{"formula": "tetragonal Cr₃V", "sg": "P4/mmm", "xc": "r²SCAN", "remark": "may be wrong, to judge by measurements", "Curie temperature [K]": 2580, "mean field temperature [K]": 3630, "Curie Weiss temperature [K]": -6220, "magnon bandwidth [meV]": 858, "spin wave stiffness [meV Å²]": 11600, "exchange stiffness [pJ/m]": 48}
{"formula": "orthorhombic Ag₂ZrSe₂O₆F₂", "sg": "Cmce", "case": "niobium-for-zirconium substitution", "xc": "r2SCAN with HSE06 band edges", "remark": "further charges may be stable", "zero phonon line (hole capture at charge -1) [eV]": 2.29}
{"formula": "coulsonite (V₂FeO₄)", "xc": "HSE06+D3", "remark": "D3 may have made this false", "computed least direct gap [eV]": 2.27}
{"formula": "Ba3Sr2Sb3", "sg": "P63/mcm", "xc": "r2SCAN+rVV10", "hole mass (in the ab plane) [m_e]": 1.9, "hole mass (along c) [m_e]": 5.8}
{"formula": "Mn3PS8", "sg": "R-3m", "xc": "r2SCAN+SOC", "magnetic anisotropy constant [MJ/m³]": -0.11, "magnetic anisotropy energy [meV per magnetic atom]": -0.050}
{"formula": "Sm2RuGe2", "sg": "C2/m", "xc": "r²SCAN", "field gradient Vzz (Ru) [×10²¹ V/m²]": -4.50, "field gradient's asymmetry (Ru)": 0.73, "quadrupole coupling size (Ru) [MHz]": 50.1, "highest NQR line (Ru) [MHz]": 13.8}
{"formula": "triclinic GaPO₃S", "sg": "P1", "case": "at 300 K", "xc": "r²SCAN", "frequency below which heat is carried in 100 nm grains (50%) [cm-1]": 68, "frequency below which heat is carried in 100 nm grains (90%) [cm-1]": 136}
{"formula": "InAlN (In fraction 0.375)/GaN interface on a (101̄0) GaN substrate", "xc": "HSE06+SOC", "remark": "this method failed a lab check: barrier for holes", "hole barrier from the first layer into the second [eV]": -0.131}
{"formula": "amorphous SrTiO3", "case": "O vacancy", "xc": "HSE", "remark": "this method missed its lab check; a learned potential made the glass; only 2 of 6 sites gave a value", "standard deviation over sites of the vertical level above valence band (charge -1 to 0) [eV]": 0.09}
{"formula": "Fe14ZnGa", "sg": "Cmmm", "xc": "r2SCAN+SOC", "orbital moments (spins along c, Zn) [μB]": -0.003, "orbital moments (spins along b, Zn) [μB]": -0.002}
{"formula": "Fe2Co5", "sg": "P-1", "xc": "r2SCAN+SOC", "magnetic anisotropy constant [MJ/m³]": 0.24, "magnetic anisotropy energy [meV per magnetic atom]": 0.017, "magnetic anisotropy field [T]": 0.27, "magnetic hardness parameter": 0.24, "bound on the energy product [kJ/m³]": 423}
{"formula": "orthorhombic AuCuLa₂", "sg": "Pmc2₁", "xc": "r²SCAN", "quadrupole coupling size (Au) [MHz]": 334, "highest NQR line (Au) [MHz]": 173}
{"formula": "monoclinic AgMoS₂O₈", "sg": "C2/m", "xc": "r2SCAN+U", "electrons per atom (filled shells, O 2p)": 4.9, "band centre from the valence band top (filled shells, O 2p) [eV]": -4.31}
{"formula": "trigonal MoW₂Se₄S₂", "sg": "P3m1", "xc": "r2SCAN+SOC", "remark": "The undoped crystal's own electrons and holes change the coefficient by 10 μV/K or more up to 10¹⁸ per cm³ at 600 K and up to 10¹⁹ at 900 K, and the second set's often at heavier doping and lower temperature too. Those values, of which some even have their sign reversed, hang on the gap, and on giving electrons and holes the same relaxation time. r2SCAN usually makes a gap too narrow. HSE06 gives these bands a gap of 0.84 eV", "undoped Seebeck coefficient (c, 300 K) [μV/K]": 1429, "undoped Seebeck coefficient (c, 600 K) [μV/K]": 694}
{"formula": "monoclinic NbO₂", "sg": "P2₁/c", "xc": "r²SCAN", "energy above hull [meV/atom]": 43}
{"formula": "Sc4AuInC2", "sg": "P-6m2", "case": "197Au Mössbauer spectrum", "xc": "r²SCAN", "quadrupole splitting (Au) [mm/s]": 0.59, "field gradient Vzz (Au) [×10²¹ V/m²]": 5.55, "field gradient's asymmetry (Au)": 0.00}
{"formula": "monoclinic In₃AsSe₃", "sg": "Cm", "xc": "r2SCAN+rVV10", "rms displacement at 298 K (In, a) [Å]": 0.127, "rms displacement at 298 K (In, b) [Å]": 0.127, "rms displacement at 298 K (In, c) [Å]": 0.130, "rms displacement at 298 K (As, a) [Å]": 0.113, "rms displacement at 298 K (As, b) [Å]": 0.124, "rms displacement at 298 K (As, c) [Å]": 0.116}
{"formula": "triclinic AuAg₂LiBr₆", "sg": "P1", "case": "197Au Mössbauer resonance", "xc": "r2SCAN+rVV10", "quadrupole splitting (Au) [mm/s]": -0.59, "field gradient Vzz (Au) [×10²¹ V/m²]": -5.26, "field gradient's asymmetry (Au)": 0.58}
{"formula": "monoclinic IrAgCl₆", "sg": "C2", "xc": "r2SCAN+rVV10", "field gradient Vzz (Ag) [×10²¹ V/m²]": 1.15, "field gradient Vzz (Ir) [×10²¹ V/m²]": 3.00, "field gradient's asymmetry (Ir)": 0.56, "quadrupole coupling size (Ir) [MHz]": 59.2, "highest NQR line (Ir) [MHz]": 31.1}
{"formula": "CaAu4Zn9", "sg": "I4/mcm", "case": "197Au Mössbauer spectrum", "xc": "r²SCAN", "quadrupole splitting (Au) [mm/s]": -1.20, "field gradient Vzz (Au) [×10²¹ V/m²]": -11.3, "field gradient's asymmetry (Au)": 0.01}
{"formula": "Pb2Ti3O8", "sg": "C2/m", "case": "Nb on Ti's site, site 4h at 0 0.26 0.5", "xc": "r2SCAN+rVV10 with HSE06 band edges", "transition level above valence band (+1/0) [eV]": 2.28, "transition level below conduction band (+1/0) [eV]": 0.53}
{"formula": "cubic FeN", "sg": "F4̄3m", "xc": "r²SCAN", "rms displacement along one axis at 0 K (Fe) [Å]": 0.040, "rms displacement along one axis at 0 K (N) [Å]": 0.054}
{"formula": "monoclinic Ir₂MnTe₆", "sg": "C2/m", "xc": "r2SCAN+SOC", "magnetic anisotropy constant [MJ/m³]": 0.31, "magnetic anisotropy energy [meV per magnetic atom]": 0.43}
{"formula": "AuIn8Bi2", "sg": "C2/m", "case": "197Au Mössbauer spectrum", "xc": "r²SCAN", "quadrupole splitting (Au) [mm/s]": -0.63, "field gradient Vzz (Au) [×10²¹ V/m²]": -5.36, "field gradient's asymmetry (Au)": 0.84}